DFT results

Formula & Symmetry & Method & Result \\
\hline
chalcopyrite zinc silicon diarsenide & No. 122 & DFT (r2SCAN) & electric field gradient V_zz at Zn 1.14 ×10²¹ V/m²; EFG asymmetry parameter η at the Zn site 0.00; absolute value of the nuclear quadrupole coupling constant of zinc 3.36 MHz; position of the highest-frequency peak in the zinc NQR spectrum 1.01 MHz; electric field gradient V_zz at Si 0.013 ×10²¹ V/m²; EFG asymmetry parameter η at the Si site 0.00 \\
Sc2ZrFe4Ge4 & No. 71 & DFT (r2SCAN) & electric field gradient V_zz at Sc -1.21 ×10²¹ V/m²; EFG asymmetry parameter η at the Sc site 0.50; absolute value of the nuclear quadrupole coupling constant of scandium 6.42 MHz; position of the highest-frequency peak in the scandium NQR spectrum 1.34 MHz; electric field gradient V_zz at Zr -2.09 ×10²¹ V/m²; EFG asymmetry parameter η at the Zr site 0.92 \\
KTl2NbS4 & Pmn21 & r2SCAN+rVV10 & electric field gradient V_zz at Nb 5.69 ×10²¹ V/m²; EFG asymmetry parameter η at the Nb site 0.24; absolute value of the nuclear quadrupole coupling constant of niobium 44.0 MHz; position of the highest-frequency peak in the niobium NQR spectrum 7.30 MHz \\
Ag3PuI2F6 & No. 12 & r2SCAN+U & electric field gradient V_zz at I 22.3 ×10²¹ V/m²; EFG asymmetry parameter η at the I site 0.74; absolute value of the nuclear quadrupole coupling constant of iodine 372 MHz; position of the highest-frequency peak in the iodine NQR spectrum 103 MHz \\